the reaction SiBr2N(CH3)2* → SiBrN(CH3)2* + Br* on Si-terminated C49-TiSi2(021) (axes a < c < b) | harmonic transition-state theory on RPBE//rev-vdW-DF2 | lg(k_fwd/s⁻¹) at 200 °C 10.9 | lg(k_fwd/s⁻¹) at 300 °C 11.1 | lg(k_fwd/s⁻¹) at 400 °C 11.3 | log10(k_rev/s⁻¹) at 300 °C, per site at unit coverages 5.1
amorphous In-Ga-Zn oxide (In:Ga:Zn = 2:3:1), Ga atom (bonded to 4 O; 2.96 Å from the defect) at interstitial H (charge -1; as a hydroxyl; nearest metals In at 2.6 Å, Ga at 2.8 Å, In at 2.9 Å, Ga at 3.0 Å and In at 3.1 Å) | HSE06 on r²SCAN geometries (remark: such values missed their lab check; a learned potential made the glass; metals trap two of the electrons, and in HSE06 such forms are almost never as stable as charge +1; includes a lasting rearrangement of the glass) | quadrupole interaction constant C_Q of the ⁷¹Ga nucleus 20.0 MHz
attack of two HF molecules in water that cleaves the Si–N bond of Si(CH₃)(OH)₂-NHSiH₃ (a molecular model of SiCN), 3 extra explicit H2O, [preassociated etchant] = 1 M, associative mechanism | ωB97M-V/SMD//B3LYP-D4 (remark: this method missed its lab check) | electronic energy of the reactant complex relative to the isolated reactants -53.9 kJ/mol | electronic energy of the first transition state (Si-F bond formation) relative to the separated reactants -28.5 kJ/mol | E_elec rel. to isolated reactants (INT, adduct) -80.1 kJ/mol | electronic energy of TS2 (Si-N bond cleavage) relative to the separated reactants -70.7 kJ/mol | electronic energy ΔE of the product complex referenced to the free reactants -115.5 kJ/mol
F on O's site in amorphous In-Ga-Zn oxide (In:Ga:Zn = 1:4:1), at an O site originally bonded to Ga at 1.81 Å, Ga at 1.91 Å, In at 2.12 Å, Fermi level at the conduction band minimum, against ½F2 and ½O2 | HISS (remark: a learned potential made the glass; not checked against measurements; one site in one model) | formation energy in charge state +1 -0.75 eV
SiCl₂F(ads) → SiClF(ads) + Cl(ads) on Ti₅Si₃(0001) with mixed Si/Ti termination | rev-vdW-DF2 (remark: this method missed its lab check; the program warned about an electronic state) | E_TS − E_IS, with the adsorbed reactant as initial state 0.74 eV
reaction Ru(Me-amd)2(CO)2* → Ru(CH3NC(CH3)NCH2)(Me-amd)(CO)2* + H* on Ru(10-15) precovered with 1.8 Me-amd per nm², 1.69 nm² cell, Me-amd: N,N'-dimethylacetamidinate | harmonic transition-state theory on r²SCAN+rVV10//rev-vdW-DF2 (remark: the same calculation in rev-vdW-DF2 missed its lab check on clean surfaces' barriers; may be too fast, as any rise to the separated fragments isn't counted) | lg(k_fwd/s⁻¹) at 200 °C 6.8 | lg(k_fwd/s⁻¹) at 300 °C 8.0 | lg(k_fwd/s⁻¹) at 400 °C 8.8 | log10 γ (reaction probability per gas-phase collision with the surface, no blocking by the layer, 300 °C) 0.0
wurtzite ZnO (P63mc), Ga on Zn's site next to a vacancy of O, net spin 0 μB at charge +3 and 1 μB at charge +2, in a metastable form at charge +3 | DFT (r2SCAN) (remark: one charge is never the lowest (negative U); the pair isn't bound at some charges; such barriers missed their lab check, and real ones can be far lower) | hole capture barrier E_b (classical, CCD, initial charge state q = +2) 0.20 eV
4H-silicon carbide, Be–O defect pair (Be_Si–Oᵢ), 4H polytype, charge -1, spin 1/2, on the quasi-cubic site of Si, about Cs symmetry, nucleus: C with 4 Si at 1.85 to 1.90 Å, 2.82 Å from the atom with the most spin, mean of 2 alike | DD-PBE0 on HSE06 geometries | A_iso(¹³C) 11.2 MHz | dipolar ¹³C hyperfine coupling constant T (A∥ = a_iso + 2T) 2.52 MHz | Voronoi atomic spin population ρ 0.021 electrons
cyclic adsorbate cyclo[CCCHCCH(O)CH] on an Ir(100) slab | rev-vdW-DF2 | nearest surface Ir distance from adsorbate O 1.97 angstrom | nearest surface Ir distance from adsorbate C 2.07 angstrom | d(O–C) in the adsorbate 1.41 angstrom | longest C-C bond length in the adsorbate 1.56 angstrom
the reaction Al(CH2CHCH2)I2* → Al(CH2CHCH2)I* + I* on Al-terminated Ni2Al3(10-11) | RPBE//rev-vdW-DF2 (remark: this method puts whole depositions too far uphill) | energy of reaction with all species adsorbed separately -0.49 eV
amorphous In-Zn oxide (In:Zn = 2:1), O atom (bonded to 1 In and 3 Zn; 3.06 Å from the defect) at an O vacancy holding one H (charge +1; as H on metal; the missing O was bonded to 1 In and 2 Zn; nearest metals Zn at 1.9 Å, In at 1.9 Å, Zn at 2.4 Å, In at 3.4 Å and In at 3.5 Å) | DFT (r2SCAN) (remark: such values missed their lab check; a learned potential made the glass) | ¹⁷O QCC (C_Q) 1.67 MHz | asymmetry η_Q of the quadrupole coupling tensor 0.80
WO₃ in the amorphous state, one N2 molecule, transition state with closest guest–host pair N···O at 3.00 Å, in one cell's bottleneck centred 2.89 Å from the nearest atom of the glass without the guest | r²SCAN+rVV10 (remark: a learned potential made the glass; its cells are open ones, with large voids; what the saddle joins is unconfirmed; a lower path may be missing; the top is approximate, as no saddle converged) | largest harmonic wavenumber of the guest species with the host immobilized 2500 cm-1 | 2nd highest harmonic normal-mode frequency of the gas species with the glass network fixed 110 cm-1 | 3rd highest harmonic frequency of the guest (host atoms fixed) 90 cm-1 | 4th highest harmonic normal-mode frequency of the gas species with the glass network fixed 40 cm-1
diffusion of the pair of substitutional As and a vacancy on Si sites along the Σ5 (001) twist grain boundary in diamond-cubic Si, net charge 0 e | DFT-PBEsol (remark: not checked against measurements) | barrier height for diffusive migration along [1̄30] 1.96 eV
reaction intermediate along the gas-phase insertion pathway from HfF₄ and SiF₂ to Hf(SiF₃)F₃, on the singlet surface, new bonds made with the old ones still present | r²SCAN-D4//ωB97X-D3(BJ) (remark: not checked against measurements) | enthalpy change from the free reactants at 298 K -87.9 kJ/mol
gaseous RuH2(PF3)4, p = 10 Pa, p(N₂) = 100 Pa | unimolecular rate theory on CCSD(T)//PBE0-D3(BJ) (remark: the same calculation in ωB97M-V missed its lab check on main-group rates) | upper-limit log10 k_tot (k_tot in s⁻¹), single-step unimolecular dissociation, all channels, 200 °C -1.1 | upper-limit log10 k_tot (k_tot in s⁻¹), single-step unimolecular dissociation, all channels, 300 °C 2.2
RuSi (Pm-3m), interstitial Ar, most stable site, Ar takes a site of Si and pushes that atom out, Ar next to 8 Ru and 7 Si, host Si displaced off the lattice sites, Ar taken from Ar gas | DFT (r2SCAN) (remark: not checked against measurements; the small cell strains the interstitial, raising its energy) | solution energy without ZPE correction 13.48 eV | solution energy E_sol including zero-point energy 13.54 eV